Cl on O's site in amorphous Ga-Zn oxide (Ga:Zn = 5:1), Fermi level at the conduction band minimum, against ½Cl2 and ½O2
functional: HISS
remark: a learned potential made the glass; not checked against measurements
standard deviation of the defect formation energy across sites (q = +1): 0.64 eV
standard deviation of the defect formation energy across sites (q = -1): 0.81 eV